Q: What does DFT (PBE) give for orthorhombic TaTi₃Si₄ (Pmmm, #47) (+3% [100] uniaxial strain)?
A: The electronic DOS in a window of about ±0.2 eV centered on the Fermi energy is 0.607 states/eV per atom.

Task: estimate the PBE+SOC result for hexagonal Pd₂SeTe (P-6m2, #187) (+2% isotropic strain within the (0001) plane).
Answer: electronic DOS in a window of about ±0.2 eV centered on the Fermi energy 0.590 states/eV per atom